Calculated properties

PdSe2 (Pa-3), neutral Se vacancy, 24-atom cell, Se-rich
functional: GGA-PBEsol
remark: doubtful: it includes the strain energy of another functional's geometry
E_f: 1.48 eV

wurtzite GaP (P63mc), (10-10)-oriented surface, 13.2 Å film
functional: GGA-PBE
remark: doubtful: it includes the strain energy of another functional's geometry
specific surface energy: 0.63 J/m^2
observed: GaP (F-43m): surface energy 0.94 J/m² ((110) face, fracture energy, fracture experiments)

Cu3Au-type Ag3Au, (1 1 1)-oriented surface, 4.8 Å film
functional: GGA-PBE
mean nearest-neighbour distance: 2.930 Å
film thickness measured between the outermost atomic centers: 2.479 Å
minimum atomic pair distance r_min: 2.930 Å

orthorhombic SrPdPtAs2 (Cmme), Co at the Pt position (Co_Pt), 1 in 6
functional: SCAN
average DOS within approximately ±0.4 eV of the Fermi level: 0.484 states/eV per atom

monoclinic ScInAl4N6 (Cm)
functional: DFT-LDA
remark: doubtful
directionally averaged hole effective mass (harmonic mean): 1.394 m_0

cubic Si4Ge3C (P-43m), neutral Si-on-Ge antisite (Si_Ge), 32-atom cell, from the pure elements
functional: RPBE
remark: doubtful: it includes the strain energy of another functional's geometry
E_f: -0.22 eV

spinel Hf3N4, neutral interstitial Hf (Hf_i), 28-atom cell, N-rich
functional: GGA-PBE
remark: doubtful: it includes the strain energy of another functional's geometry
E_f: 7.82 eV

SnGeSi (C2/m), (100) surface, 6.2 Å film, hydrogen-capped
functional: HSEsol
IP: 5.13 eV

monoclinic Ti4AuZn (C2/m)
functional: GGA-PBEsol
average DOS within approximately ±0.4 eV of the Fermi level: 0.756 states/eV per atom

hexagonal TiSiC2 (P63mc), (11-20)-oriented surface, 8.1 Å film
functional: GGA-PBEsol
electron affinity χ: 3.72 eV

WMo3SSe7 (P3m1), neutral W-on-Se antisite (site 5 of 7), 36-atom cell
functional: rev-vdW-DF2
remark: doubtful: the moment doesn't fit the electron count, so bands are partly filled on this k-mesh
net spin magnetic moment per cell: 1.25 μB
highest spin moment of any atom: 0.639 μB

monoclinic BiSbSTe2 (C2/m), atomically thin sheet, 1 layer
functional: PBE+D3(BJ)
mean nearest-neighbour distance: 2.950 Å
thickness t measured between outermost atomic centres: 7.005 Å
lattice parameter a: 4.173 Å
length of lattice vector b: 7.245 Å

4H-SnS2 (P63mc)
functional: PBE+D3(BJ)
lattice parameter a: 3.672 Å
unit cell dimension c: 11.63 Å
theoretical density: 4.469 g cm⁻³
mean nearest-neighbour distance: 2.586 Å
average interlayer distance d: 5.817 Å
observed: a = 3.65, c = 11.8 Å (berndtite-4H); SnS2 (P-3m1): density 4.5 g/cm³ (288 to 298 K)

rhombohedral NaLiTaNbO6 (R3)
functional: GGA-PBE
remark: doubtful: it includes the strain energy of another functional's geometry
Li2TaNbO6–Na2TaNbO6 mixing energy (R3 endmembers as reference): 16.41 meV/atom

trigonal GeSSe (P3m1), atomically thin sheet, 4 layers
functional: PET-OMat-S+D3(BJ) (machine-learned potential)
cleavage energy: 0.34 J/m^2

hcp Pt (P63/mmc), (11-20) surface, 8.3 Å film
functional: MEAM (force field)
specific surface energy: 2.08 J/m^2
observed: Pt (phase not stated): mean surface energy 2.28 J/m² (at melting point)

monoclinic GeSi2N4 (P21/m), C at the N position (C_N) (site 3 of 4), 1 in 16
functional: MACE-MPA-0 (machine-learned potential)
substitution energy: 2.67 eV

trigonal SnPt2Se6 (P-3m1)
functional: GGA-PBEsol
average DOS within approximately ±0.4 eV of the Fermi level: 0.161 states/eV per atom

tetragonal HfZrGe2O8 (I-4m2)
functional: HSE06@PBE
theoretical band gap: 5.98 eV

Al5P4As (R3m), (11-20) surface, 7.8 Å film
functional: GGA-PBE
electron affinity χ: 4.32 eV

tetragonal SrHfBi4Sb2 (P-4m2)
functional: PET-OMat-S (machine-learned potential)
remark: doubtful: the cell and its end members may not have kept one structure
SrHfBi6–SrHfSb6 mixing energy (P4/mmm endmembers as reference): -8.012 meV/atom

K (Im-3m), (110) surface, 18.7 Å film
functional: GGA-PBE
specific surface energy: 0.10 J/m^2
observed: K (bcc, Im-3m): mean surface energy 0.149 J/m²

β-Si3N4, S at the N position (S_N) (site 1 of 2), 1 in 16
functional: HSE06@PBE
theoretical maximum gap around the Fermi energy: 2.028 eV
theoretical occupied-unoccupied gap: 1.696 eV
net spin magnetic moment per cell: 1 μB
highest spin moment of any atom: 0.130 μB
observed: undoped Si3N4 (amorphous): band gap 5.0 eV (298 K)

tetragonal Co2NiFe (P4/mmm)
functional: DFT-LDA
remark: doubtful: it includes the strain energy of another functional's geometry
Ni3Fe–Co3Fe mixing energy (Pm-3m endmembers as reference): 9.951 meV/atom

cubic CsKSnCl6 (F-43m)
functional: MACE-MPA-0 (machine-learned potential)
polycrystalline longitudinal elastic wave velocity vl: 2.189 km s⁻¹
polycrystalline shear wave velocity: 1.282 km s⁻¹
elastic Debye temperature θD: 132.9 K

trigonal PtNiCuAl2 (P3m1), neutral Al vacancy defect (Vac_Al) (next to 3 Al, 3 Cu, 2 Ni and 3 Pt), 30-atom cell, from the pure elements
functional: AM05
remark: doubtful: it includes the strain energy of another functional's geometry
E_f: 3.20 eV

tetragonal scheelite BiVO4, (0 0 1)-oriented surface, 11.6 Å film
functional: GGA-PBEsol
electron affinity χ: 5.09 eV

trigonal GeSi2C2Sn (P3m1), B at the Ge position (B_Ge), 1 in 4
functional: WC
remark: doubtful: it includes the strain energy of another functional's geometry
substitution energy: -1.15 eV

hexagonal Li2SeS (P63mc)
functional: PET-OMat-S (machine-learned potential)
Hill-averaged shear modulus GH: 15.93 GPa
modulus of elasticity (Hill average): 41.33 GPa
highest Γ-point phonon frequency of the simulation cell: 338.7 cm⁻¹
LiS–LiSe mixing energy (P63/mmc endmembers as reference): 13.89 meV/atom
polycrystalline Poisson's ratio ν (Hill average): 0.297
polycrystalline longitudinal elastic wave velocity vl: 4.371 km s⁻¹

trigonal RbK2AgCr2O8 (P-3m1)
functional: GGA-PBE
volume: 17.2 Å^3/atom

monoclinic PdP2 (C2/c), (0 0 1)-oriented surface, 5.0 Å film
functional: GGA-PBE
theoretical band gap: 0.00 eV
observed: bulk PdP2 (C2/c): band gap 0.65 eV

tetragonal HfC (I4/mmm), N at the C position (N_C), under +1% of biaxial strain in the (001) plane, 6.25% N
functional: GGA-PBEsol
average DOS within approximately ±0.4 eV of the Fermi level: 0.146 states/eV per atom